Task: estimate the ωB97M(2) with measured sublimation enthalpies result for the reaction WOCl4(g) + 8/17 (CH3)3CNH2(g) → W(s) + 5/17 CH3CCH(g) + CO(g) + 4/17 N2(g) + 4 HCl(g) (remark: the same calculation in ωB97M-V missed its lab check).
Answer: enthalpy of reaction at 298 K 3.58 eV

Task: estimate the CCSD(T) with measured sublimation enthalpies result for the reaction MoOCl4(g) + 4/7 (CH3)2NNH2(g) → Mo(s) + 4/7 HCN(g) + 4/7 CO(g) + 2/7 N2(g) + 3/14 O2(g) + 4 HCl(g).
Answer: enthalpy of reaction at 298 K 1.26 eV